DFT results

gas-phase reaction Hf(CH3O)3Cp + Si(OH)(NH2)3 → Hf(OSi(NH2)3)(CH3O)3 + CpH, second reactant: a molecular model of a silanol on nitride; surface modeled: silicon nitride
functional: ωB97M-V//ωB97X-D3(BJ)
remark: another of the model's groups binds in the highest saddle, which may lie too low
Eckart tunnelling factor κ at 100 °C for the highest TS: 2.5
Eckart tunnelling factor κ at 200 °C for the highest TS: 1.8
Eckart tunnelling factor κ at 300 °C for the highest TS: 1.6
Eckart tunnelling factor κ at 400 °C for the highest TS: 1.4

gas-phase ligand exchange Mo(CH2CHCH2)Cp(CO)2 + Si2H6 → MoHCp(CO)2 + CH2CHCH2SiH2SiH3
functional: ωB97M-V//ωB97X-D3(BJ)
Eckart tunnelling factor κ at 100 °C for the highest TS: 1.1
Eckart tunnelling factor κ at 200 °C for the highest TS: 1
Eckart tunnelling factor κ at 300 °C for the highest TS: 1
Eckart tunnelling factor κ at 400 °C for the highest TS: 1

gas-phase ligand exchange Ru(Me-amd)2(CO)2 + AlH3 → RuH(Me-amd)(CO)2 + AlH2(Me-amd), Me-amd: N,N'-dimethylacetamidinate
functional: ωB97M-V//ωB97X-D3(BJ)
Eckart tunnelling factor κ at 100 °C for the highest TS: 1
Eckart tunnelling factor κ at 200 °C for the highest TS: 1
Eckart tunnelling factor κ at 300 °C for the highest TS: 1
Eckart tunnelling factor κ at 400 °C for the highest TS: 1

gas-phase reaction H2O + Si(OCH3)(OSiH3)3 → Si(OH)(OSiH3)3 + CH3OH, second reactant: a molecular model of a methoxy group; surface modeled: silica
functional: ωB97M-V//ωB97X-D3(BJ)
Eckart tunnelling factor κ at 100 °C for the highest TS: 1
Eckart tunnelling factor κ at 200 °C for the highest TS: 1
Eckart tunnelling factor κ at 300 °C for the highest TS: 1
Eckart tunnelling factor κ at 400 °C for the highest TS: 1

gas-phase ligand exchange RuCp2 + AlCl3 → RuCpCl + AlCpCl2
functional: ωB97M-V//ωB97X-D3(BJ)
Eckart tunnelling factor κ at 100 °C for the highest TS: 1
Eckart tunnelling factor κ at 200 °C for the highest TS: 1
Eckart tunnelling factor κ at 300 °C for the highest TS: 1
Eckart tunnelling factor κ at 400 °C for the highest TS: 1

gas-phase reaction Hf(CH3)2Cp2 + Si(NH2)4 → Hf(NHSi(NH2)3)(CH3)Cp2 + CH4, second reactant: a molecular model of an amino group; surface modeled: silicon nitride
functional: ωB97M-V//ωB97X-D3(BJ)
Eckart tunnelling factor κ at 100 °C for the highest TS: 4.2
Eckart tunnelling factor κ at 200 °C for the highest TS: 2.3
Eckart tunnelling factor κ at 300 °C for the highest TS: 1.7
Eckart tunnelling factor κ at 400 °C for the highest TS: 1.5

the gas-phase abstraction Ir(EtCp)(cod) + CH3 → Ir(cyclo[C(CH2CH2)CHCHCHCH])(cod) + CH4, cod: 1,5-cyclooctadiene
functional: ωB97M-V//ωB97X-D3(BJ)
Eckart tunnelling factor κ at 100 °C for the highest TS: 15
Eckart tunnelling factor κ at 200 °C for the highest TS: 4.6
Eckart tunnelling factor κ at 300 °C for the highest TS: 2.7
Eckart tunnelling factor κ at 400 °C for the highest TS: 2.1

gas-phase reaction HfI4 + C6H5OH → Hf(OC6H5)I3 + HI, second reactant: a molecular model of a phenolic hydroxyl; surface modeled: an oxidised carbon mask, or a resist
functional: ωB97M-V//ωB97X-D3(BJ)
Eckart tunnelling factor κ at 100 °C for the highest TS: 1.4
Eckart tunnelling factor κ at 200 °C for the highest TS: 1.2
Eckart tunnelling factor κ at 300 °C for the highest TS: 1.2
Eckart tunnelling factor κ at 400 °C for the highest TS: 1.1

gas-phase ligand exchange between RuCl2(CO)3 and AlH3 to form RuHCl(CO)3 and AlH2Cl
functional: ωB97M-V//ωB97X-D3(BJ)
Eckart tunnelling factor κ at 100 °C for the highest TS: 1
Eckart tunnelling factor κ at 200 °C for the highest TS: 1
Eckart tunnelling factor κ at 300 °C for the highest TS: 1
Eckart tunnelling factor κ at 400 °C for the highest TS: 1

gas-phase reaction SiCl3(CH2CH2CH3) + SiH3OSiOSiH3 → SiCl(OSiH3)2(SiCl2(CH2CH2CH3)), second reactant: a molecular model of a twofold Si, which is a silylene; surface modeled: silica
functional: ωB97M-V//ωB97X-D3(BJ)
Eckart tunnelling factor κ at 100 °C for the highest TS: 1
Eckart tunnelling factor κ at 200 °C for the highest TS: 1
Eckart tunnelling factor κ at 300 °C for the highest TS: 1
Eckart tunnelling factor κ at 400 °C for the highest TS: 1

the gas-phase protolysis GeCl4 + HCOOH → GeCl3OCHO + HCl
functional: ωB97M-V//ωB97X-D3(BJ)
Eckart tunnelling factor κ at 100 °C for the highest TS: 1.2
Eckart tunnelling factor κ at 200 °C for the highest TS: 1.1
Eckart tunnelling factor κ at 300 °C for the highest TS: 1.1
Eckart tunnelling factor κ at 400 °C for the highest TS: 1.1

homogeneous gas reaction in which GaF$_{3}$ and Si$_{2}$H$_{6}$ swap ligands to yield GaHF$_{2}$ and SiH$_{3}$SiH$_{2}$F
functional: ωB97M-V//ωB97X-D3(BJ)
Eckart tunnelling factor κ at 100 °C for the highest TS: 1
Eckart tunnelling factor κ at 200 °C for the highest TS: 1
Eckart tunnelling factor κ at 300 °C for the highest TS: 1
Eckart tunnelling factor κ at 400 °C for the highest TS: 1